First-principles data

Mg2Cd2Zn4AsTe7 in P1, close pair by MACE-MPA-0 (machine-learned potential) -> defect–defect interaction energy (negative if attractive) 0.289 eV
Ge₃Ga₂Si₃₁ in Cm, no. 8, small pair separation by TM (remark: doubtful: it includes the strain energy of another functional's geometry) -> defect–defect interaction energy (negative if attractive) 0.073 eV
W₄Ir₄MnCo₇ in Cm, no. 8, small pair separation by PET-OMat-S (machine-learned potential) -> defect–defect interaction energy (negative if attractive) 0.054 eV
CuAu₁₁Si₂ in Immm, no. 71, intermediate pair configuration by MACE-MPA-0 (machine-learned potential) -> defect–defect interaction energy (negative if attractive) -0.044 eV
Al12GeP7As2Sb2 in P1, middle pair by DFT-r2SCAN (remark: doubtful: the reference from which the result counts may be unsound) -> defect–defect interaction energy (negative if attractive) 0.100 eV
Nb₉Ni₂Pt₁₆ in C2/m, no. 12, intermediate pair configuration by AM05 (remark: doubtful: it includes the strain energy of another functional's geometry) -> defect–defect interaction energy (negative if attractive) -0.053 eV
Mg₇CdGe₄O₁₆ in Cmm2, no. 35, small pair separation by DFT-PBEsol -> defect–defect interaction energy (negative if attractive) -0.068 eV
Pd₇WAl₁₆ in P4/mmm, no. 123, well-separated dopants by EAM (force field) -> defect–defect interaction energy (negative if attractive) -0.227 eV